First-principles data

Q: What does DFT-PBEsol give for Sc4ZrZn5 (P4/mmm)?
A: The density of states within about 0.2 eV of the Fermi level is 0.934 states/eV per atom, the shear modulus (Hill average) is 46.22 GPa, the Young's modulus (Hill average) is 118.3 GPa, the elastic constant C11 is 120.4 GPa, the elastic constant C12 is 74.18 GPa and the elastic constant C13 is 74.07 GPa.